Computed values

PBEsol on HSE06 geometries run on monoclinic HfO2 in P21/c, vacancy of O next to a vacancy of O, charge +1, spin 1/2, on the O site with 4 Hf at a mean 2.20 Å and the O site with 3 Hf at a mean 2.08 Å, about C1 symmetry, nucleus: Hf with 5 O at 2.03 to 2.23 Å, 3.43 Å from the atom with the most spin (remark: hardly checked against measurements for such a metal; the orbital term is left out, and may be large; the isotropic part lacks core polarization) finished: isotropic ¹⁷⁷Hf hyperfine coupling a = -1.03 MHz, axial ¹⁷⁷Hf hyperfine coupling b (A∥ = a + 2b) = 8.55 MHz